low-density non-crystalline InGaZnO4 (mass density 5.53 g/cm³), In atom (with a share of the trapped electrons; neighbours O at 2.22, 2.23 and 2.26 Å; H at 1.82 Å; nearest metal In at 2.84 Å; 1.82 Å from the defect) at an O vacancy holding one H (charge -1; as H on metal; the missing O was bonded to 4 In; nearest metals In at 1.9 Å, In at 2.0 Å, In at 2.5 Å, In at 2.7 Å and Ga at 3.6 Å) by r²SCAN ΔSCF (remark: not checked against measurements; a learned potential made the glass; metals trap two of the electrons, and in HSE06 such forms are almost never as stable as charge +1; includes a lasting rearrangement of the glass; without the cell's charged background, about 0.2 eV higher per unit of positive charge) → ΔEB(In 3d) with respect to the pristine-film In average -0.25 eV